Simulation summary

compound	space group	case	theory	result	observed
Zr3HfO8	#121	-	PET-OMat-S (machine-learned potential)	volume per atom 11 Å³ per atom	-
Au3InSn2	P4mm	on the lattice of Co3InSn2	vdW-DF-C09	density of states N(E) averaged over approximately E_F ± 0.2 eV 0.288 states/eV per atom	-
Sn2Fe2Y	#139	-	PET-OMat-S (machine-learned potential)	E_form -0.1 eV/atom	-
ZnNiY2	#11	-0.8% [001] uniaxial strain	mBEEF	density of states N(E) averaged over approximately E_F ± 0.2 eV 0.838 states/eV per atom	-
Heusler GaMnCo2	-	-	DFT (r2SCAN)	K_0 185 GPa	-
TbNiC2	Amm2	-	SevenNet-0 (machine-learned potential)	E_form -0.4 eV/atom	-
Sr2Zr3O8	C2/m	-	hybrid DFT (HSE06)	computed electronic band gap 5.6 eV	-
GdCoGe3	I4mm	on the lattice of LaCoGe3	DFT-PBEsol	average distance from each atom to its closest neighbor 2.455 Å; ⟨d_NN⟩ (Gd site, 17-fold coordination) 3.268 Å	-
NbCaBa2S6	#12	at a pressure of 2 GPa	DFT-PBEsol	volume per atom 24 Å³ per atom	-
As4Te5	#11	at a pressure of 1 GPa	DFT (LDA)	computed lowest direct bandgap 0.724 eV	-
purple plague (AuAl2)	Fm-3m	-	SCAN	computed electronic band gap 0.0 eV	band gap = 0 eV (a metal, no gap)
Mo3WSe3Te5	#156	(0001) plane strained biaxially by -3%	rev-vdW-DF2	computed lowest direct bandgap 0.968 eV	-